Simulation summary

trigonal calcium platinum hydride (Ca2PtH2) in P-3m1
functional: DFT-HSE06
calculated E_gap: 0.9 eV

trigonal Pd-Cu-Zn compound Pd3CuZn5 in P-31m
functional: DFT-r2SCAN
cell volume per atom: 14 Å³/atom

monoclinic Cs3AsTe3 in P2_1/m
functional: Boltzmann equation in r2SCAN+rVV10
coherence fraction κC/(κP + κC) at room temperature in vdW-corrected r2SCAN: 25 %
lattice thermal conductivity anisotropy ratio κ_max/κ_min at room temperature (BTE, r2SCAN): 1.54
lattice thermal conductivity along the least conductive direction at room temperature (BTE, r2SCAN): 0.26 W/(m·K)
mean phonon Γ/ω (r2SCAN+vdW, 300 K): 4.4 %
κl,avg (300 K, phonon BTE, r2SCAN): 0.33 W/(m·K)

HfSnO4 in Pmn21
functional: DFT-HSE06
lattice contribution to the thermal conductivity at room temperature, maximum over all directions (Boltzmann transport, HSE06): 34.01 W/(m·K)

orthorhombic potassium copper oxide (KCuO2) in Cmcm, temperature: 300
functional: Boltzmann equation in r2SCAN+U
average lattice thermal conductivity at room temperature from the Boltzmann transport equation with r2SCAN+U: 6.23 W/(m·K)
lattice thermal conductivity along the least conductive direction at room temperature (r2SCAN+U): 2.12 W/(m·K)
κ_lat anisotropy (most conductive over least conductive direction) at room temperature calculated with r2SCAN+U: 6.3
mean fractional phonon linewidth ⟨Γ/ω⟩ at room temperature from r²SCAN+U: 2.5 %
off-diagonal share of the phonon thermal conductivity at room temperature in an r2SCAN+U BTE calculation: 4.00 %

orthorhombic calcium cadmium arsenide (Ca2CdAs2) in Cmc2_1
functional: DFT-HSE06
magnetic moment: 0.0 μB/atom

hexagonal Pa-Fe-Co compound PaFeCo4 in P-6m2
functional: OFR2
maximum atomic magnetic moment μ_max: 2.14 Bohr magnetons
magnetization: 0.95 T
magnitude of the spin polarisation of the Fermi-level density of states: 64 %
energy gain of the FM state over the most stable alternative spin configuration: 32 meV per magnetic atom

cubic indium oxide (In3O4) in Fd-3m, (111) face
functional: DFT-r2SCAN
specific surface energy: 0.4 J/m^2

monoclinic SnSiS4 in C2/m
functional: r2SCAN+rVV10
shear modulus μ: 19 GPa
elastic modulus: 47 GPa

orthorhombic magnesium zirconium nitride (MgZr2N3) in Pnma
functional: r2SCAN, from the optical spectrum
ħω_p (Drude): 4.72 eV

monoclinic Se2S in C2, temperature: 900, bands: hse06, carriers: electrons, doping: 19
functional: r2SCAN's bands fitted to HSE06's (with spin-orbit coupling)
Eg used (HSE06+SOC): 2.32 eV

rhombohedral SnGeSi4 in R-3m, temperature: 300
functional: Boltzmann equation in PET-MAD, on a structure that the potential relaxed and DFT didn't
κC/(κP + κC) at room temperature (phonon BTE, ML potential): 0.57 %
four-phonon scattering rate normalized to the total rate for heat-carrying phonons at room temperature (BTE with MLP force constants): 10.7 %
MLIP-BTE mean free path Λ50 at 50% thermal conductivity accumulation at room temperature: 94.6 nm
BTE-calculated a-axis lattice thermal conductivity κL at room temperature using a machine learning potential (MLP): 40.07 W/(m·K)
κ_lat along the b axis at room temperature from the phonon Boltzmann equation with a machine-learned potential: 40.07 W/(m·K)
c-axis lattice thermal conductivity at room temperature from the Boltzmann transport equation with a machine-learned potential: 13.53 W/(m·K)

cubic Ti-Re-Os compound Ti2ReOs in Fm-3m
functional: DFT-PBEsol
shear modulus μ: 116 GPa
elastic modulus: 303 GPa

Ir7Al in Fm-3m
functional: r2SCAN, Reuss's bound at 300 K
bulk modulus in the Reuss approximation at room temperature from the r2SCAN meta-GGA: 333.1 GPa

hexagonal Pr3Yb3(BO3)5 in P6_3mc
functional: DFT-HSE06
remark: 4f levels left out
calculated E_gap: 2.5 eV

orthorhombic strontium calcium arsenide (Sr5CaAs4) in Fdd2
functional: r2SCAN+rVV10
calculated E_gap: 0.3 eV